Calculated properties

We ran ωB97M-V/SMD//B3LYP-D4 on the aqueous cleavage of the Ge-Si bond of GeH(GeH3)(SiH3)-SiH3 (a cluster model of SiGe) by HF2⁻ (3 further explicit waters, etchant at 1 mol/L, direct path with no adduct) (remark: this method missed its lab check; ωB97M-V's barriers for Ge and SiGe are far above those from measured etch rates) and found that its largest free energy barrier at 25 °C measured from the reactants or any preceding minimum is 167.4 kJ mol⁻¹, its log10 k (Eyring, per bond, k in s⁻¹, 25 °C, 1 M etchant) is -16.5 and its log10 k_Eyring (second order, per bond, k in L mol⁻¹ s⁻¹, dilute limit, 25 °C) is -16.5.
When the aqueous cleavage of the Si-N bond of SiCl(OH)2-NHSiH3 (a cluster model of nitride with leftover Cl) by water (+3 explicit H2O, pure H2O, associative) is calculated with ωB97M-V/SMD//B3LYP-D4 (remark: this method missed its lab check; ωB97M-V's Si-N barriers are far below those from measured etch rates), the largest free energy barrier at 25 °C measured from the reactants or any preceding minimum is 56.8 kJ mol⁻¹ and the log10 k (Eyring, per bond, k in s⁻¹, 25 °C, pure water) is 2.8.
We ran LC-ωPBE-D3(BJ)/SMD//B3LYP-D4 on Ge-Si bond oxidation by CH3CO3H(aq) (SiGe under native oxide, cluster model Ge(OSiH3)3-SiH3) (3 extra explicit H2O, [etchant] = 1 M, multistep oxidation pathway) (remark: this method missed its lab check; ωB97M-V's barriers for Ge and SiGe are far above those from measured etch rates) and found that its largest free energy barrier at 25 °C measured from the reactants or any preceding minimum is 89.9 kJ mol⁻¹ and its log10 k (Eyring, per bond, k in s⁻¹, 25 °C, 1 M etchant) is -3.0.
We ran PBE0-D3(BJ)/SMD//B3LYP-D4 on aqueous-phase Si–F hydrolysis of Si(OH)2F-F by H2O (+3 explicit H2O, pure H2O, associative) (remark: this method missed its lab check) and found that its largest free energy barrier at 25 °C measured from the reactants or any preceding minimum is 43.9 kJ mol⁻¹ and its log10 k (Eyring, per bond, k in s⁻¹, 25 °C, pure water) is 5.1.
When the aqueous cleavage of the Si-N bond of Si(NH2)3-NHSiH3 (a cluster model of silicon nitride) by water (helped by F⁻) (3 further explicit waters, etchant at 1 mol/L, associative path) is calculated with LC-ωPBE-D3(BJ)/SMD//B3LYP-D4 (remark: this method missed its lab check; ωB97M-V's Si-N barriers are far below those from measured etch rates), the largest free energy barrier at 25 °C measured from the reactants or any preceding minimum is 82.3 kJ mol⁻¹ and the log10 k (Eyring, per bond, k in s⁻¹, 25 °C, 1 M etchant) is -1.6.
We ran DLPNO-CCSD(T)/CBS//B3LYP-D4 plus ωB97M-V/SMD solvation on aqueous acid attack by H3O⁺ on cluster-modeled SiO2 (Si(OH)3-OSiH3) with hydrolytic Si-O bond rupture (associative pathway, 3 additional explicit waters, etchant concentration 1 mol/L) (remark: this method missed its lab check; probably too high, as the hydronium must stay beside the bond) and found that its largest free energy barrier at 25 °C measured from the reactants or any preceding minimum is 91.8 kJ mol⁻¹ and its log10 k (Eyring, per bond, k in s⁻¹, 25 °C, 1 M etchant) is -3.3.
We ran ωB97M-V/C-PCM//B3LYP-D4 on the aqueous oxidation of the Ge-Ge bond of GeH(GeH3)(OH)-GeH3 (a cluster model of germanium) by H2O2 (3 further explicit waters, etchant at 1 mol/L, multistep oxidation) (remark: this method missed its lab check; ωB97M-V's barriers for Ge and SiGe are far above those from measured etch rates) and found that its largest free energy barrier at 25 °C measured from the reactants or any preceding minimum is 153.0 kJ mol⁻¹ and its log10 k (Eyring, per bond, k in s⁻¹, 25 °C, 1 M etchant) is -14.0.
We ran r²SCAN-D4/SMD//B3LYP-D4 on the aqueous cleavage of the In-O bond of In(OH)2(H2O)-OGa(OH)2(H2O) (a cluster model of an oxide of In, Ga, Zn or Sn, such as IGZO or ITO) by H3PO4 (3 additional explicit waters, etchant concentration 1 mol/L, via initial coordination of the entering group to the metal) (remark: this method missed its lab check; the metal has fewer neighbors than in many solids, so may react far more easily than its film; the metal may hold too few waters; ωB97M-V's barriers on metals are below measured ones; forms with a further bridge, which can be much lower, were left out) and found that its largest free energy barrier at 25 °C measured from the reactants or any preceding minimum is 42.9 kJ mol⁻¹ and its log10 k (Eyring, per bond, k in s⁻¹, 25 °C, 1 M etchant) is 5.3.